Computed values

Calculations on B3 Fe10 Ga1 [Fm-3m] with r2SCAN yield a shear modulus of 74 GPa and a Young's modulus (Y) of 197 GPa.
Calculations on ZnHfO3 [R-3c] with r2SCAN yield a calculated band-gap energy of 4.12 eV.